Computed values

C5HfMo2Si2 (space group P3m1, No. 156), constrained to the TiMo2Si2C5 lattice by DFT (LDA) → density of states within about 0.2 eV of the Fermi level 0.346 states/eV per atom
IrPtSn4 (space group P4/mmm, No. 123) by DFT (LDA) (remark: doubtful: it includes the strain energy of another functional's geometry) → energy of mixing from PtSn2 and IrSn2 in the Fm-3m structure -28.08 meV/atom
CsLiSO4 (space group F-43m) by HSE06+BSE → binding energy of the lowest direct exciton 1.310 eV, refractive index at 589 nm with excitons 1.622
GeS8Sn3 (space group P1, No. 1) by PET-MAD-S 1.6 (machine-learned potential) → energy of formation -0.35 eV/atom
TiAgZnAl (space group Pmmm) by DFT (r2SCAN) → density 6.534 g/cm³, mean distance to the nearest neighbour 2.763 Å, lattice constant a 3.753 Å, lattice constant b 4.057 Å, lattice constant c 4.141 Å, mean distance from the Ag site to its 12 nearest neighbours 2.819 Å
PtTa (space group P4/mmm, No. 123) by DFT (LDA) → energy of formation -0.67 eV/atom
LiVO3 (lithium metavanadate) (space group Cm, No. 8) by DFT-PBEsol → lowest optical phonon at the zone centre (negative if imaginary) 47.12 cm⁻¹, mean electronic relative permittivity 2.941, long-wavelength refractive index (mean over directions) 1.715
C5Ta6 (space group C2/m, No. 12) by MACE-MPA-0 (machine-learned potential) → bulk modulus 300 GPa